ZrPdHg$_{2}$ [P4/mmm]; RPA@r2SCAN (remark: doubtful: the cell and its end members may not have kept one structure); energy of mixing from ZrHg and PdHg in the P4/mmm structure: 61.40 meV/atom
Zr$_{3}$PdHg$_{4}$ [I4/mmm]; DFT (r2SCAN) (remark: doubtful: the cell and its end members may not have kept one structure); energy of mixing from ZrHg and PdHg in the P4/mmm structure: 48.68 meV/atom